Computed values

Calculations on Rb2Na3AlO4 [C2] (start: r²SCAN) with G0W0 from r²SCAN yield a lowest direct QP gap from one-shot GW starting from r2SCAN of 5.36 eV and a difference between the direct and fundamental band gaps (G0W0 from r2SCAN) of 0.00 eV.

Calculations on the (111) face of C15 LaRu2 [Fd-3m] with PBE yield an electron work function of 2.43 eV.

Calculations on the (110) face of Zr2Rh2Pb [P4/mbm] with RPBE yield a DFT (RPBE) adsorption energy for N* of -1.25 eV.

Calculations on potassium yttrium tetrafluoride (KYF4) [P4/mmm] with r²SCAN yield a mass per unit volume of 3.73 g/cc and an energy of cohesion of 5.41 eV atom⁻¹. Experiment gives KYF4 (trigonal, P31) a density of 3.49 g/cm³ (300 K).

With r²SCAN, we obtain for SnSe with 35% SnS, doped with 10^18.2 cm⁻³ Na, grown at 700 °C with anion share 1 (remark: in holes, at the solubility limit) a log10 of the doping limit per cubic centimeter of 20.70.

With r²SCAN, we obtain for the (20-21) face of LaIr3Ga2 [P6/mmm] a γ_surf of 1.66 J/m2.

Calculations on the (101) face of SrRhGe [Pnma] with r²SCAN yield a γ_surf of 0.75 J/m2.

Calculations on Cs3BrCl2 [P4/mmm] with TASK yield a calculated E_g,dir^TASK − E_g,fund^TASK of 0.00 eV.

Calculations on H|Ge1Si1|NC at −1.5% strain with 6×10¹² holes per cm² with LDA (rigid bands) yield a Stark shift of the band gap of 12 meV.

Calculations on the (0001) surface of ReRhPd2Pt [P-3m1] with learned potential, on a structure that it relaxed and DFT didn't yield an O adsorption energy from a machine-learned potential (structure relaxed with the same potential) of 1.33 eV, an OOH adsorption energy from relaxation with a machine-learned potential of 4.04 eV and an adsorption energy difference E_ads(O) − E_ads(OOH) from MLIP relaxations of -2.72 eV.

Calculations on ordered GaSb0.25As0.75 [P222_1] with the study of doping limits (r²SCAN+rVV10, against HSE06's band edges) yield a CBM energy minus n-type Fermi-level pinning energy of -0.26 eV and a p-type pinning energy relative to the VBM of -0.84 eV.

Calculations on RbNaTl2OBr2 [Imm2] with rev-vdW-DF2 yield a volume per atom of 32.6 Å3/atom.